{"formula": "trigonal BaY2Se3", "sg": "P-3m1", "xc": "DFT (PBEsol)", "DOS within ~0.2 eV of E_F [states/eV per atom]": 0.413, "G_Hill [GPa]": 34.45, "Young's modulus (Voigt–Reuss–Hill average) [GPa]": 88.36, "elastic stiffness constant C11 [GPa]": 108.5, "elastic stiffness constant C12 [GPa]": 34.32, "elastic stiffness constant C13 [GPa]": 56.14}
{"formula": "La2PTe", "sg": "R-3m", "case": "on the lattice of La2AsTe", "xc": "DFT-LDA", "DOS within ~0.2 eV of E_F [states/eV per atom]": 0.402, "mean Fermi speed [10⁵ m/s]": 5.802}
{"formula": "monoclinic KAgAlF6", "sg": "C2", "xc": "DFT (r2SCAN)", "DOS within ~0.2 eV of E_F [states/eV per atom]": 0.632}
{"formula": "tetragonal V4PdZn", "sg": "P4/mmm", "case": "on the lattice of V4NiZn", "xc": "rSCAN", "DOS within ~0.2 eV of E_F [states/eV per atom]": 0.902}
{"formula": "Mg2La2Pd", "sg": "I4/mmm", "case": "on the lattice of Mg2Sc2Pd", "xc": "WC", "remark": "doubtful", "DOS within ~0.2 eV of E_F [states/eV per atom]": 0.875}
{"formula": "tetragonal ordered Ni2Ge0.5Si0.5", "sg": "P4/mmm", "xc": "rev-vdW-DF2", "DOS within ~0.2 eV of E_F [states/eV per atom]": 0.373}
{"formula": "monoclinic AgCuN2", "sg": "C2/m", "xc": "DFT (r2SCAN)", "DOS within ~0.2 eV of E_F [states/eV per atom]": 0.517, "mean Fermi speed [10⁵ m/s]": 3.532, "ħω_p (directional average) [eV]": 4.333, "⟨ρλ⟩ (orientational average) [10⁻¹⁶ Ω m²]": 11.10}
{"formula": "trigonal ordered Zr0.5Hf0.5S1.5Te0.5", "sg": "P3m1", "case": "+1% biaxial strain in the (0001) plane", "xc": "r2SCAN+rVV10", "DOS within ~0.2 eV of E_F [states/eV per atom]": 0.195, "strain energy [meV atom⁻¹]": 2.083, "half-trace of the in-plane stress tensor (compression negative) [GPa]": 1.377}
{"formula": "hexagonal WPt5", "sg": "P-62m", "xc": "hybrid DFT (HSE06)", "DOS within ~0.2 eV of E_F [states/eV per atom]": 0.799}
{"formula": "monoclinic PdNb2S4Se2", "sg": "C2/m", "xc": "r2SCAN+D3(BJ)", "DOS within ~0.2 eV of E_F [states/eV per atom]": 0.163}
{"formula": "tetragonal InPb", "sg": "P4/mmm", "xc": "PBEsol+SOC", "DOS within ~0.2 eV of E_F [states/eV per atom]": 0.525, "mean Fermi speed [10⁵ m/s]": 10.99}
{"formula": "body-centered cubic tantalum", "case": "-1.5% biaxial strain in the (111) plane", "xc": "DFT (r2SCAN)", "DOS within ~0.2 eV of E_F [states/eV per atom]": 1.284, "mean Fermi speed [10⁵ m/s]": 6.115, "ħω_p (directional average) [eV]": 8.969, "Drude plasma frequency for light polarized in the basal plane [eV]": 8.966, "Drude plasma energy ħω_p along the c axis [eV]": 8.974, "⟨ρλ⟩ (orientational average) [10⁻¹⁶ Ω m²]": 4.269, "expt.": "unstrained Ta (Im-3m): plasma energy = 6.2 eV"}